First-principles data

| formula | symmetry | functional | result |
|---|---|---|---|
| beryllium lithium fluoride (BeLi2F4) | I-42m | r²SCAN | ρ 2.367 g/cc; nearest-neighbor distance averaged over all atoms 1.660 Å; lattice parameter a 4.881 Å; lattice parameter c 5.826 Å; ⟨d⟩ from the Li site to its 12 NNs 2.460 Å |
| ordered GaTe0.25Se0.75 | Cm | HSE06+D3 | ρ 4.972 g/cc; nearest-neighbor distance averaged over all atoms 2.478 Å; lattice parameter a 13.30 Å; length of lattice vector b 7.683 Å; lattice parameter c 9.419 Å; β angle of the conventional unit cell 116.8 deg |